At the PBEsol level, Sc₃BN₄ [C2/m] shows a mean distance from the B site to its 6 nearest neighbours of 2.077 Å.